Simulation summary

Within SevenNet-l3i5 (machine-learned potential), rhombohedral OsNbLi<sub>2</sub>S<sub>6</sub> (No. 148) (external pressure of 8 GPa) is found to have an atomic volume of 16.1 A^3/atom. monoclinic SnAl<sub>4</sub>MgN<sub>6</sub> (No. 8) was studied in PBE0@PBE, where its calculated VBM–CBM gap equals 4.38 eV. HgZnTe2 (R3m) was studied in DFT (r2SCAN), where its min. optical phonon freq. at Γ (imag. as negative) equals 26.86 1/cm. cubic Ag<sub>6</sub>Ni<sub>4</sub>Mg<sub>2</sub>B (No. 227) was studied in DFT-PBE, where its atomic volume equals 15.2 A^3/atom. Within DFT-PBEsol, orthorhombic MoHfSi (No. 62) is found to have a formation energy per atom of -0.75 eV per atom. An isolated sheet of VCl<sub>3</sub> (biaxially strained in plane by +1.2%) was studied in DFT (LDA), where its vacuum work function equals 5.98 eV. monoclinic W<sub>3</sub>Zr<sub>3</sub>C<sub>5</sub> (No. 8) was studied in DFT-PBEsol, where its atomic volume equals 12.2 A^3/atom. tetragonal Hf<sub>4</sub>CN (No. 119) (-2.25% biaxial strain parallel to (001)) was studied in PET-OMat-S (machine-learned potential), where its atomic volume equals 15.7 A^3/atom. Within DFT-PBE, hexagonal IrRu (No. 187) (remark: without LO-TO splitting) is found to have a highest phonon wavenumber at q = 0 (without LO–TO splitting) of 219 1/cm. orthorhombic AlNb (No. 65) was studied in DFT (r2SCAN), where its min. optical phonon freq. at Γ (imag. as negative) equals 185.7 1/cm. trigonal Ga<sub>2</sub>InSb<sub>2</sub>As (No. 156) (-0.5% biaxial strain parallel to (11-20)) was studied in MACE-MPA-0 (machine-learned potential), where its atomic volume equals 29.8 A^3/atom. monoclinic Ni<sub>3</sub>PdGe<sub>4</sub> (No. 6) (uniaxial [010] strain of +2%) was studied in SevenNet-0 (machine-learned potential), where its atomic volume equals 14.4 A^3/atom.